According to ωB97M-V//ωB97X-D3(BJ), the gas-phase insertion pathway from WF$_{6}$ + SiH$_{2}$ to W(SiH$_{2}$F)F$_{5}$ has an Eckart transmission coefficient for the highest-energy transition state at 100 °C of 1, an Eckart transmission coefficient for the highest-energy transition state at 200 °C of 1, an Eckart transmission coefficient for the highest-energy transition state at 300 °C of 1 and an Eckart transmission coefficient for the highest-energy transition state at 400 °C of 1. According to PBEsol (partly with r²SCAN force constants) + T-matrix and Boltzmann transport, zinc-site tin (Sn$_{Zn}$) in wurtzite ZnO (+2 charge state, 1 × 10²⁰ defects per cm³, excluding scattering by free carriers, isotropic average) (remark: the same calculation in r2SCAN missed its lab check on dopants that give free carriers; the change in the bonds probably reaches beyond the atoms calculated) has a κ$_{lat}$ at 300 K with the defects modeled as pure mass disorder of 39.1 W/m-K. According to r²SCAN+rVV10, the reaction N-H* + RuCpEt(CO)2 → N-RuEt(CO)2* + CpH (RuCpEt(CO)2 = dicarbonyl(cyclopentadienyl)(ethyl)ruthenium) on a-Si$_{3}$N$_{4}$ surface bearing 4.3 NH$_{2}$ groups and 4.3 NH groups per nm² (in-plane cell area 1.16 nm²) (remark: one patch of a glass that a learned potential made; the slab has a lower form) has a q$_{B}$(reacting N, TS) from Bader charge analysis of -2.02 e, a q$_{B}$(reacting H, TS) from Bader charge analysis of 0.32 e and a q$_{B}$(reacting Ru, TS) from Bader charge analysis of 1.00 e. At the rev-vdW-DF2 level, SiBrCl* → SiCl* + Br* on the Si-terminated NbSi$_{2}$(10-12) surface (remark: this method missed its lab check; the saddle has no imaginary mode on a rigid slab; the surface itself rearranges) shows an E$_{a}$ from the adsorbed reactant of 0.11 eV. At the r²SCAN on r²SCAN+rVV10 geometries level, the reaction Si-Si + H2O → Si-OH + H-Si of one molecule with one Si-Si bond in hydrogenated a-SiC containing 42 atom % H (Si$_{40}$C$_{44}$H$_{60}$ supercell) (at one 2.39 Å bond picked for a low transition state, with the attacked Si bonded to 2 C and 2 Si, and the leaving Si to 1 H, 2 C and 1 Si at angles of 98°, 116° and 116° to the bond) (remark: the same calculation in r2SCAN+rVV10 missed its lab check on reaction energies; the glass is a bond-switching model) shows an energy change on reaction, starting from the free gas and the gas-free glass (negative when favoured) of -0.65 eV. According to PBE0-D3(BJ)//ωB97X-D3(BJ), the gas-phase dissociative electron attachment e⁻ + n-C5H12 → CH3CH2CH2CH2CH2 + H⁻ (parent molecule: pentane) (remark: not checked against measurements) has an E$_{th}$ (thermochemical, 0 K) of 3.57 eV. At the rev-vdW-DF2//r²SCAN+rVV10 level, the reaction O-SiMe3* + Sn(NMe2)4 → O-Sn(NMe2)3* + SiMe3(NMe2) (inhibitor's displacement; following O-H* + SiMe3(NMe2) → O-SiMe3* + HNMe2; the grafted Si is bonded to one O of the surface) on OH-terminated α-cristobalite SiO$_{2}$(101), 4.9 single SiOH/nm² (in-plane supercell area 1.63 nm²) (remark: not checked against measurements; includes a rearrangement after desorption) shows a desorption energy of the volatile product of -0.32 eV. According to DFT (r2SCAN), an extra In atom in hydrogenated amorphous silicon carbide (SiC:H) with 42% H (q = 0, cell-to-cell mean) (remark: the glass is a bond-switching model; charge or spin leaves the guest in some cells) has a transition-state total magnetic moment for migration of 1 Bohr magnetons, a d$_{min}$(In–X), X = any atom, migration saddle point of 2.10 Å and a distortion energy of the amorphous matrix at the saddle point for migration of 3.79 eV. According to PBEsol + transition-state theory with r²SCAN vibrations, the Al vacancy on Al-terminated D022 Al3Nb(110) (ideal cut, lowest-energy termination) (remark: the same calculation in r2SCAN missed its lab check on pure metals' adatoms) has a log10 of the defect diffusion coefficient in cm²/s at 300 °C perpendicular to [-110] of -11.7, a common logarithm of the surface mass-transport product δD (cm³/s) across [-110] in stoichiometric material at 100 °C of -42.4, a common logarithm of the surface mass-transport product δD (cm³/s) across [-110] in stoichiometric material at 300 °C of -30.7 and a common logarithm of the surface mass-transport product δD (cm³/s) across [-110] in stoichiometric material at 400 °C of -27.5. According to r²SCAN+rVV10//rev-vdW-DF2, the conversion of the SiCl$_{3}$OC(CH$_{3}$)(CHC(CH$_{3}$)(O)) adsorbate to acetylacetonate and SiCl$_{3}$ adspecies at the Si-terminated (111) face of CoSi$_{2}$ (acac: acetylacetonate) (remark: the same calculation in rev-vdW-DF2 missed its lab check; a lower, chelated state may have been missed; DFT didn't follow the whole path) has an E$_{a}$ from the adsorbed reactant of 1.64 eV. At the HSE06 on r²SCAN+rVV10 geometries level, monoclinic (P21/c) ZrO2 with Si on 6.25% of the cation sites (clamped to the polar phase's (111) plane at +1% biaxial strain, in its own lowest orientation, one quasi-random Zr30Si2O64 cell) (remark: not checked against measurements; the monoclinic phase is strongly distorted) shows a theoretical electronic band gap (counting any defect levels) of 5.71 eV. At the PW6B95-D3(BJ)//ωB97X-D3(BJ) level, the gas-phase reaction Mo(CO)5 + Si(OH)(OSiH3)3 → MoH(OSi(OSiH3)3)(CO)5 (second reactant: a molecular model of a lone silanol; surface modeled: silica) (remark: not checked against measurements; the product's new H bridges the metal and a ligand's carbon) shows a molar reaction enthalpy Δ$_{r}$H at T = 298 K of 15.6 kJ mol⁻¹. According to RPBE on r²SCAN geometries, nickel-site palladium (Pd$_{Ni}$) in orthorhombic NiSi (space group Pnma) (chemical potentials bounded by the elemental phases or spontaneous vacancy formation, competing compounds not considered) (remark: not checked against measurements) has a Pd impurity formation energy in the Ni-rich limit, referenced to bulk Pd of 0.18 eV and a Pd impurity formation energy in the Si-rich limit, referenced to bulk Pd of -0.74 eV. According to LAK ΔSCF on r²SCAN geometries, an In atom (with a share of the trapped electrons; neighbours O at 2.26, 2.32, 2.47 and 2.51 Å; nearest metal Ga at 3.12 Å; 3.08 Å from the defect) at interstitial H (charge -1; as a hydroxyl; nearest metals Zn at 2.4 Å, In at 2.5 Å, In at 2.6 Å, In at 2.9 Å and In at 3.1 Å) in amorphous mixed oxide of indium, gallium and zinc in the atomic proportions 5:1:3 (remark: not checked against measurements; a learned potential made the glass; it may ionize in a larger cell; metals trap two of the electrons, and in HSE06 such forms are almost never as stable as charge +1; includes a lasting rearrangement of the glass; without the cell's charged background, about 0.2 eV higher per unit of positive charge) has an In 3d XPS binding energy shift vs. the mean over In atoms in the defect-free film of -0.41 eV. According to r²SCAN with half a core hole, an O atom (neighbours Zn at 1.96 Å (which has 4 O), Ga at 1.99 Å (3 O), Zn at 2.00 Å (4 O), Zn at 2.09 Å (4 O); 3.05 Å from the defect) at an O vacancy (charge 0; the missing O was bonded to 1 In, 1 Ga and 1 Zn; nearest metals Ga at 1.5 Å, Zn at 1.7 Å, In at 2.4 Å, Zn at 3.2 Å and In at 3.7 Å) in amorphous mixed oxide of indium, gallium and zinc in the atomic proportions 5:1:6 (1 eV smearing, energy calibration from the experimental ZnO peak position) (remark: such values missed their lab check; a learned potential made the glass) has an O K-edge absorption onset at a cross section of 0.25 Mb of 531.95 eV, an absorption-weighted mean photon energy ⟨E⟩ at the O K edge from 528 to 548 eV of 538.63 eV, an O K-edge XAS peak position (1st of 2 peaks) of 536.4 eV and an O K-edge absorption peak energy (2nd of 2 peaks) of 545.8 eV. According to DFT-PBEsol, HfO$_{2}$:Sr (Pca2₁, 3.12% cation-site substitution, 1.56% of O sites vacant for charge balance) ((001)-oriented film at -2% epitaxial strain, biaxial, one Hf$_{31}$SrO$_{63}$ special quasirandom structure, uniform switching in which polar layers become spacers and vice versa) (remark: the same calculation in r2SCAN+rVV10 missed its lab check; real films switch at far lower fields) has an intrinsic coercive field for forward switching, from the steepest slope of the energy path of 15.0 MV/cm and a homogeneous-switching coercive field from the path's steepest slope, backward of 13.8 MV/cm.